Calculations on a S<sub>Si</sub>-V<sub>Si</sub> pair in silicon (charge -1, spin 1/2, about Cs symmetry, nucleus: Si with 4 Si at 2.36 to 2.40 Å, 4.14 Å from the atom with the most spin, mean of 2 alike) with DD-PBE0 on HSE06 geometries (remark: sensitive to the k-mesh) yield a Voronoi spin population of the atom of 0.033 electrons.